Si7Sn (I-42m) was studied in r²SCAN, where its elastic constant C33 equals 149.4 GPa, its elastic constant C44 equals 73.24 GPa, its Poisson's ratio (Hill average) equals 0.217, its Vickers hardness (empirical estimate) equals 9.227 GPa, its longitudinal speed of sound in a polycrystal equals 7.479 km/s and its transverse speed of sound in a polycrystal equals 4.495 km/s.
MgHg2Se2Te (Imm2, No. 44) was studied in HSE, where its density equals 6.453 g/cm³, its mean distance to the nearest neighbour equals 2.646 Å, its lattice constant a equals 4.434 Å, its lattice constant b equals 13.23 Å, its lattice constant c equals 6.239 Å and its mean distance from the Hg site to its 4 nearest neighbours equals 2.722 Å.
CdAg2ZrS4 (I-4, No. 82) was studied in PET-OMat-S (machine-learned potential), where its lowest optical phonon at the zone centre (negative if imaginary) equals 26.52 cm⁻¹.
Within r2SCAN+D3(BJ), AlPGeS (P3m1, No. 156) is found to have a formation energy of -0.6 eV per atom.
Within HSE, dolomite-type SrMgC2O6 is found to have a theoretical smallest direct gap of 7.255 eV.
CsRb2Bi3Te2SSe3 (Cm, No. 8) was studied in PET-OMat-S (machine-learned potential), where its volume equals 35 Å³ per atom.
Within MS-PBEl, BaSi (Pnma) is found to have a density of states within about 0.4 eV of the Fermi level of 0.326 states/eV per atom.
Within r²SCAN, ScGaAl2N4 (P4mm, No. 99) (under 4 GPa) is found to have a lowest optical phonon at the zone centre (negative if imaginary) of 159.3 cm⁻¹, a mean lattice thermal conductivity at 300 K of 9.242 W/(m K), a lattice thermal conductivity across the c axis at 300 K of 10.02 W/(m K), a lattice thermal conductivity along the c axis at 300 K of 7.692 W/(m K) and a mean lattice thermal conductivity at 300 K with a single isotope of each element of 9.258 W/(m K).